Simulation summary

Compound & Symmetry & Method & Theoretical density [g/cc] & Energy above the convex hull of competing phases [meV per atom] & Cohesive energy E$_{c}$ [eV/atom] & expt. \\
\hline
K$_{2}$NaAlAs$_{2}$ & Ibam & r2SCAN+rVV10 & 2.89 & -64 & 2.87 & density 2.85 g/cm³ (orthorhombic, X-ray density) \\